monoclinic InKS2 in C2/c by r²SCAN => magnetic moment per atom 0.0 Bohr magnetons per atom